First-principles data

InGa₂As₃ (1 1 0) surface in C222₁, no. 20, 11.0-Å-thick slab | PBEsol | electron affinity: 3.88 eV
In₄GaPAs₄ (0 1 0) surface in Cm, no. 8, 4.2-Å-thick slab | HLE16 | electron affinity: 4.26 eV
KNOF2 in Pnma, (100) surface, 3.4 Å film | PBEsol | electron affinity: 2.67 eV
Sr2HgAsSb in Cmc21, (100) surface, 6.9 Å film | TASK | electron affinity: 1.90 eV
LaPtI in P-3m1, sheet, 1 layer | HISS | electron affinity: 3.92 eV
Y4N2S2Se in C2/m, (010) surface, 5.7 Å film | PBEsol | electron affinity: 3.22 eV
Ag2AuVS4 in I-42m, (100) surface, 5.5 Å film | HSE06 | electron affinity: 4.53 eV
LaVO4 in I41/a, (001) surface, 11.9 Å film | HISS | electron affinity: 3.13 eV
rubidium hydrosulfide (112̄0) surface in R3m, no. 160, 12.9-Å-thick slab | r2SCAN+D3(BJ) | electron affinity: 1.24 eV
USb₂O₆ in C2/m, no. 12, 2D form, N = 2 layers | rVV10 | electron affinity: 4.51 eV
Rb₂PdF₃Cl (1 1 0) surface in Amm2, no. 38, 8.9-Å-thick slab | HSE06 | electron affinity: 2.40 eV
KLiZnTe₂ (1 0 0) surface in C2/m, no. 12, 6.0-Å-thick slab | HSE06 | electron affinity: 1.96 eV